DFT results

Q: What does PET-OMAD-S (machine-learned potential) give for a neutral Sr vacancy (17-fold site) in Sr3Zn4Sb4 [C2/m] (33-atom cell, from the pure elements)?
A: The E_form is 2.02 eV.

Q: What does GGA-PBEsol give for ZnCdC2O6 [R-3]?
A: The conduction-band effective mass is 0.71 m_e.

Q: What does PBE+D3(BJ) give for trigonal WSSe [No. 164]?
A: The average volume per atom is 18.6 Å³/atom.

Task: estimate the PBE0@PBE result for a 2D slab of rhombohedral InGaSe2 (indium gallium selenide) [No. 160] (4-layer slab).
Answer: computed bandgap 1.67 eV

Task: estimate the HSE result for a 2D slab of 3R-MoSSe [No. 160] (3-layer slab).
Answer: computed smallest direct gap 0.665 eV

Task: estimate the AM05 result for hexagonal BaSrMn2O6 (barium strontium manganese oxide) [No. 194] (remark: not the ground state).
Answer: maximum atom-resolved spin moment 2.579 μB

Q: What does PBE+rVV10L give for a 2D slab of rhombohedral tungsten disulfide (3-layer slab) (remark: doubtful)?
A: The conduction band minimum below the vacuum level is 4.00 eV.

Experiment gives AlP (F-43m) a band gap of 2.45 eV (300 K, indirect).
Task: estimate the HSE result for zinc-blende AlP [F-43m] (remark: doubtful: the pseudopotential, basis or grid may have caused an error).
Answer: computed bandgap 2.45 eV